Computed values

[r2SCAN] phosphorus incorporated on the nickel sublattice at the Σ5 (310) symmetric tilt grain boundary about [001] in CsCl-type NiAl, solute coverage of 1.29 nm⁻² (remark: not checked against measurements): segregation energy at the most favourable site relative to the corresponding bulk NiAl site, negative if bound = -2.16 eV